Calculated properties

## clean (001) surface of silicon with 2×1 periodicity, reaction Ge2H6(g) → Ge2H5* + H* (dissociative adsorption) at neighbouring atoms of two dimers in one row (bare Si and bare Si), 2.36 nm² cell
r2SCAN+rVV10 results
Ge-Si bond length of the newly formed bond in the product: 2.38 Å
H-Si bond length of the newly formed bond in the product: 1.50 Å